DFT results

- L12-ordered CoNi3(111) surface: r2SCAN meta-GGA r2SCAN-calculated fluorine adsorption energy ΔE_F -0.592 eV
- Ti5Ga3O(10-10) surface (P63/mcm, hexagonal), slab: large: r2SCAN meta-GGA r2SCAN-calculated fluorine adsorption energy ΔE_F -3.025 eV
- TiCu2(001) surface (Cmcm, orthorhombic): r2SCAN meta-GGA r2SCAN-calculated fluorine adsorption energy ΔE_F -1.876 eV
- Zr8C4N3 (C2/m, monoclinic): r2SCAN meta-GGA r2SCAN-calculated fluorine adsorption energy ΔE_F -2.197 eV
- Zr2Nb2C3(31-1) surface (C2/m, monoclinic): r2SCAN meta-GGA r2SCAN-calculated fluorine adsorption energy ΔE_F -2.359 eV
- Ti3GeN2(10-10) surface (P63/mmc, hexagonal): r2SCAN meta-GGA r2SCAN-calculated fluorine adsorption energy ΔE_F -1.99 eV
- Zr2TiAl3 (P4/mmm), (110) surface, slab: large: r2SCAN meta-GGA r2SCAN-calculated fluorine adsorption energy ΔE_F -1.993 eV
- Zr6CoAs2 (P-62m, hexagonal): r2SCAN meta-GGA r2SCAN-calculated fluorine adsorption energy ΔE_F -3.105 eV
- Cu6Ge (R-3m, rhombohedral): r2SCAN meta-GGA r2SCAN-calculated fluorine adsorption energy ΔE_F -0.427 eV
- WSi(001) surface (P4/nmm, tetragonal): r2SCAN meta-GGA r2SCAN-calculated fluorine adsorption energy ΔE_F -1.809 eV
- Nb3NiSi3 (C2/m, monoclinic): r2SCAN meta-GGA r2SCAN-calculated fluorine adsorption energy ΔE_F -1.459 eV
- TaNiAl(100) surface (Amm2, orthorhombic): r2SCAN meta-GGA r2SCAN-calculated fluorine adsorption energy ΔE_F -2.048 eV
- Ti2Ru(001) surface (I4/mmm, tetragonal): r2SCAN meta-GGA r2SCAN-calculated fluorine adsorption energy ΔE_F -2.617 eV
- TiAl3-type NbGa3(112) surface: r2SCAN meta-GGA r2SCAN-calculated fluorine adsorption energy ΔE_F -1.354 eV
- TiTaN2(110) surface (P4/mmm, tetragonal): r2SCAN meta-GGA r2SCAN-calculated fluorine adsorption energy ΔE_F -2.362 eV
- Sr2NbO4(001) surface (I4/mmm, tetragonal), slab: large: r2SCAN meta-GGA r2SCAN-calculated fluorine adsorption energy ΔE_F -3.094 eV
- Hf3CAs (Cmcm): r2SCAN meta-GGA r2SCAN-calculated fluorine adsorption energy ΔE_F -2.848 eV
- Ta5Al3C(10-10) surface (P63/mcm, hexagonal): r2SCAN meta-GGA r2SCAN-calculated fluorine adsorption energy ΔE_F -1.724 eV
- NiPtSi2(011) surface (P21/m, monoclinic), slab: large: r2SCAN meta-GGA r2SCAN-calculated fluorine adsorption energy ΔE_F -2.061 eV
- Sr2CuSi(001) surface (Amm2, orthorhombic): r2SCAN meta-GGA r2SCAN-calculated fluorine adsorption energy ΔE_F -3.084 eV
- FeCo4Ni7(001) surface (P-1, triclinic): r2SCAN meta-GGA r2SCAN-calculated fluorine adsorption energy ΔE_F -0.703 eV
- HfTaC2(10-14) surface (R-3m, rhombohedral): r2SCAN meta-GGA r2SCAN-calculated fluorine adsorption energy ΔE_F -1.466 eV
- GdNiAl2(010) surface (Cmcm, orthorhombic): r2SCAN meta-GGA r2SCAN-calculated fluorine adsorption energy ΔE_F -2.949 eV
- BaNi2Al3(110) surface (Cmcm, orthorhombic): r2SCAN meta-GGA r2SCAN-calculated fluorine adsorption energy ΔE_F -2.295 eV
- TaNbB (Cmcm, orthorhombic): r2SCAN meta-GGA r2SCAN-calculated fluorine adsorption energy ΔE_F -2.264 eV
- Fe6Ga2Al(001) surface (C2/m, monoclinic), slab: large: r2SCAN meta-GGA r2SCAN-calculated fluorine adsorption energy ΔE_F -1.269 eV
- MnCo3Ga4(110) surface (P4/mmm, tetragonal), slab: large: r2SCAN meta-GGA r2SCAN-calculated fluorine adsorption energy ΔE_F -0.447 eV
- D023 titanium trialuminide(114) surface, slab: large: r2SCAN meta-GGA r2SCAN-calculated fluorine adsorption energy ΔE_F -1.703 eV
- TiTc (Pm-3m), (110) surface: r2SCAN meta-GGA r2SCAN-calculated fluorine adsorption energy ΔE_F -2.312 eV
- Hf5Ga2C3 (R-3m), (0001) surface: r2SCAN meta-GGA r2SCAN-calculated fluorine adsorption energy ΔE_F -3.314 eV
- W5Mo4 (I4/mmm), (332) surface, slab: large: r2SCAN meta-GGA r2SCAN-calculated fluorine adsorption energy ΔE_F -2.19 eV
- Mn6Fe7 (R-3m), (0001) surface: r2SCAN meta-GGA r2SCAN-calculated fluorine adsorption energy ΔE_F -1.717 eV